First-principles data

Q: What does DFT (PBEsol) give for the V_Sb^{0} defect in Ti2TaSb [P42/mmc] (32-site supercell, all Δμ = 0 relative to the elemental phases)?
A: The E_form is 4.82 eV.

Task: estimate the DFT (PBEsol) result for a thin (001)-oriented layer of Tm (~8 Å thick, outermost Tm replaced by Y).
Answer: average nearest-neighbor distance 3.395 Å, thickness t measured between outermost atomic centres 4.579 Å and substituent–host nearest-neighbor distance in the film 3.395 Å

Task: estimate the DFT (PBEsol) result for the (100) surface of UAsTe [P4/nmm] (6.1 Å thick).
Answer: average nearest-neighbor distance 2.929 Å, slab thickness d between the centres of the outermost atoms 4.210 Å and shortest nearest-neighbor distance 2.794 Å

Task: estimate the r2SCAN+SOC result for the C_Ge defect (site 4 of 8) in ordered Sn0.1Ge0.8Si0.1 [R3m] (on 1 of 24 sublattice sites).
Answer: density of states N(E) averaged over approximately E_F ± 0.4 eV 0.066 states/eV per atom